When Co<sub>8</sub>NbTa<sub>2</sub>W (space group P-4m2, No. 115) is calculated with MS2, the spectral reflectance at 589 nm is 62.80 %, the real refractive index (589 nm) is 2.820, the optical extinction coefficient at a wavelength of 589 nm is 3.966, the real refractive index (193 nm) is 1.220 and the optical extinction coefficient at a wavelength of 193 nm is 2.503. When In<sub>4</sub>La<sub>3</sub>Y (space group P4/mmm, No. 123) (uniaxially strained by +4.5% along [100]) is calculated with MACE-MPA-0 (machine-learned potential), the cell volume per atom is 30 Å³/atom. We ran DFT (LDA) on H<sub>4</sub>K<sub>2</sub>Mg (space group I4/mmm, No. 139) and found that its calculated electronic band gap is 3.3 eV. When AlGaNSb (space group Cm, No. 8) (Cm configuration, 58% heteroatomic pairs) is calculated with hybrid DFT (HSE06) (remark: doubtful: a label or description may not fit the structure that was computed), the calculated electronic band gap is 0.0 eV. When AgAuO<sub>2</sub>Pb (space group C2/c, No. 15) is calculated with DFT (LDA) (remark: doubtful: it relaxed to a cell whose proportions differ from the given one's by over 8%), the formation energy per atom is -0.7 eV atom⁻¹. When HgPb<sub>4</sub>Te<sub>5</sub> (space group I4/mmm, No. 139) (ε<sub>biax</sub> = +2% in the (001) plane) is calculated with DFT (r2SCAN), the strain perpendicular to the (001) plane is -0.563 %. We ran SevenNet-l3i5 (machine-learned potential) on Ca<sub>2</sub>GeS<sub>3</sub> (space group C2/c, No. 15) (remark: without LO-TO splitting) and found that its highest-frequency Γ mode without LO–TO splitting is 248 cm-1. We ran MACE-MPA-0+D3(BJ) (machine-learned potential) on LiCd2AlTe4 (space group I-42m) and found that its B<sub>0</sub> is 34 GPa. When XeF2 (space group I4/mmm) is calculated with MACE-MPA-0+D3(BJ) (machine-learned potential), the min. optical phonon freq. at Γ (imag. as negative) is 136.1 cm-1. We ran DFT (r2SCAN) on O2 S1 Se1 Te2 (space group Pm, #6) (remark: doubtful: it includes the strain energy of another functional's geometry) and found that its formation energy per atom is -0.5 eV atom⁻¹. We ran hybrid DFT (HSE06) on Co<sub>2</sub>Fe<sub>9</sub>Ni (space group P4/mmm, No. 123) and found that its B<sub>0</sub> is 161 GPa. We ran DFT (PBEsol) on orthorhombic PdSn and found that its B<sub>0</sub> is 118 GPa.